Calculations on antipolar o-Hf₀.₅Zr₀.₅O₂ (Pbca) with 3.12% Ba cation substitution compensated by 1.56% vacancies on the O sublattice (epitaxially strained to the (111) plane of the polar phase at -3% biaxial strain, in its own lowest-energy orientation, single Zr₁₆Hf₁₅BaO₆₃ SQS) with r2SCAN+rVV10 yield a mean net Bader charge of Ba of 1.52 e, a mean net Bader charge of Hf of 2.72 e, a mean net Bader charge of Zr of 2.68 e and a mean net Bader charge of O of -1.35 e.